4H-SiC, C(i)-O(i), 4H polytype, charge +1, Cs symmetry, local vibrational mode: the 4th highest of 4, in a phonon gap by DFT (r2SCAN) → fraction of the mode's kinetic energy localized on the defect's O atom 0.29, fractional contribution to the mode kinetic energy from a Si neighbour 1.72 Å away from the C of the defect 0.21, fractional contribution to the mode kinetic energy from a C neighbour 1.47 Å away from the O of the defect 0.06, fractional contribution to the mode kinetic energy from a Si neighbour 1.66 Å away from the O of the defect 0.06, polar angle θ of the displacement relative to c (defect O) 75 °
diamond cubic Si, C(Si)-Cl(i), charge +1, C1 symmetry, local vibrational mode: the 2nd highest of 3, mainly a stretch of Si-C by DFT (r2SCAN) → fraction of the mode's kinetic energy localized on the defect's C atom 0.79, fractional contribution to the mode kinetic energy from a Si neighbour 2.01 Å away from the C of the defect 0.13, fractional contribution to the mode kinetic energy from a Si neighbour 2.03 Å away from the C of the defect 0.02, fractional contribution to the mode kinetic energy from a Si neighbour 2.04 Å away from the C of the defect 0.02, tilt of the defect C atom's oscillation direction away from ⟨111⟩ 9 °